Simulation summary

compound	space group	case	theory	remark	result
HZO (HfZrO4)	Pc	interstitial N atom (N(i)), net spin 0 μB at charge +5 and 1 μB at charge +4, in a metastable form at charge +5	DD-r²SCAN	a lower electronic state was found; one charge is never the lowest (negative U); an unsure charge correction; a lower structure may be missing; the host also self-traps holes; such values missed their lab check	E_abs for hole photoemission to the valence band from q = +5 (vertical) 2.11 eV
bixbyite yttrium oxide	-	F-for-O substitution (F(O)), net spin 0 μB at charge +1 and 1 μB at charge 0	hybrid DFT (HSE06)	such energies were too low in their lab check	vertical photoionisation energy for electron release from charge state 0 1.96 eV
monoclinic gallium oxide	-	C-for-O substitution paired with an O-site vacancy (C(O)–V(O)), on the O site with 3 Ga neighbours at a mean 1.91 Å and the O site with 4 Ga neighbours at a mean 2.01 Å, net spin 1 μB at charge -1 and 0 μB at charge -2, in a metastable form at charge -2	DFT (r2SCAN)	one charge is never the lowest (negative U); such energies were too low in their lab check	vertical photoionisation energy for electron release from charge state -2 0.99 eV
wurtzite zinc oxide	P6_3mc	As-for-O substitution (As(O)), net spin 1 μB at charge 0 and 0 μB at charge -1	DFT (r2SCAN)	such energies were too low in their lab check	vertical photoionisation energy for electron release from charge state -1 0.63 eV; vertical emission energy for recombination of a valence band hole with the defect in charge state -1 0.63 eV
monoclinic hafnium oxide	-	oxygen divacancy (V(O)–V(O)), on the O site with 4 Hf neighbours at a mean 2.20 Å and the O site with 4 Hf neighbours at a mean 2.20 Å, net spin 0 μB at charge -2 and 1 μB at charge -3	HISS	the spin is unsure; a lower electronic state was found; such values missed their lab check	vertical photoionisation energy for electron release from charge state -3 0.81 eV
4H-silicon carbide	-	N-for-C substitution paired with an O-for-C substitution (N(C)–O(C)), on the hexagonal site of C and the quasi-cubic site of C, net spin 0 μB at charge +1 and 1 μB at charge 0, in a metastable form at charge +1	hybrid DFT (HSE06)	one charge is never the lowest (negative U); such energies were too low in their lab check	vertical photoionisation energy for electron release from charge state 0 1.21 eV; vertical emission energy for recombination of a valence band hole with the defect in charge state 0 1.93 eV
c-silicon	-	C substitutional paired with a Sb substitutional (C(Si)–Sb(Si)), net spin 1 μB at charge 0 and 0 μB at charge -1	DFT (r2SCAN)	one charge would lose its carrier to a band; such energies were too low in their lab check	vertical photoionisation energy for electron release from charge state -1 0.09 eV; vertical emission energy for recombination of a valence band hole with the defect in charge state -1 0.68 eV
α-quartz silica	-	C-for-Si substitution paired with an interstitial F atom (C(Si)–F(i)), net spin 1 μB at charge -2 and 0 μB at charge -3	DFT (r2SCAN)	it has rearranged away from the named sites; the pair isn't bound at some charges; an unsure charge correction; such energies were too low in their lab check	vertical photoionisation energy for electron release from charge state -3 3.40 eV; vertical emission energy for recombination of a valence band hole with the defect in charge state -3 3.21 eV
hexagonal lanthanum oxide	P-3m1	Sn-for-La substitution (Sn(La)), net spin 1 μB at charge -2 and 0 μB at charge -3	HISS	one charge is never the lowest (negative U); the same atoms are lower as another defect; such values missed their lab check	vertical photoionisation energy for electron release from charge state -3 2.03 eV
rutile (titanium dioxide)	-	Pt-for-Ti substitution (Pt(Ti)), net spin 1 μB at charge -1 and 0 μB at charge -2	hybrid DFT (HSE06)	the spin is unsure; depends on the cell's size; such energies were too low in their lab check	vertical photoionisation energy for electron release from charge state -2 0.75 eV